Calculated properties

* amorphous Nb2O5 on Ge: dielectric-dependent PBE0 (remark: a learned potential made the glass; this method failed its lab check) theoretical Eg (insulator) 5.268 eV
* amorphous Al2Ca2O5/GaN stack: dielectric-dependent PBE0 (remark: a learned potential made the glass) theoretical Eg (insulator) 6.350 eV
* amorphous Ta0.7Zr0.3O2.35/SiGe stack: dielectric-dependent PBE0 (remark: a learned potential made the glass; this method failed its lab check) theoretical Eg (insulator) 5.543 eV
* amorphous Sc0.7Hf0.3O1N0.43 on 4H-SiC: dielectric-dependent PBE0 (remark: a learned potential made the glass) theoretical Eg (insulator) 4.225 eV